{"compound": "β-Ga₂O₃", "space_group": "C2/m", "system": "gallium-site gold, gallium site having 6 oxygen neighbours, mean distance 2.00 Å, excess of spin-up over spin-down worth 1 μB at charge +1 and 0 μB at charge 0", "method": "r2SCAN", "remark": "the host also self-traps holes; such energies were too low in their lab check", "vertical emission energy if radiative (hole capture at charge 0) [eV]": 0.40, "vertical photoionization energy (hole release from charge +1) [eV]": 2.48}
{"compound": "HfZrO₄", "space_group": "Pc", "system": "vacancy–hydrogen defect pair (V_{O}–Hᵢ), at an O site coordinated by 1 Hf and 2 Zr (mean distance 2.11 Å), magnetic moment 1 μB in charge state -2 and 0 μB in charge state -3", "method": "HISS", "remark": "a lower electronic state was found; the host also self-traps holes; such values missed their lab check", "vertical emission energy if radiative (hole capture at charge -3) [eV]": 5.06}
{"compound": "monoclinic HfO₂", "space_group": "P2₁/c", "system": "tungsten–vacancy defect pair (W_{Hf}–V_{Hf}), net magnetization 2 μB (q = +2), 1 μB (q = +1)", "method": "r2SCAN", "remark": "the same atoms are lower as another defect; the pair isn't bound at some charges; such energies were too low in their lab check", "vertical emission energy if radiative (electron capture at charge +2) [eV]": 2.99}
{"compound": "rutile TiO2", "space_group": "P42/mnm", "system": "Zn on Ti's site, net spin 1 μB at charge -1 and 0 μB at charge -2", "method": "HISS", "remark": "one charge is never the lowest (negative U); depends on the cell's size; such values missed their lab check", "vertical emission energy if radiative (electron capture at charge -1) [eV]": 1.61}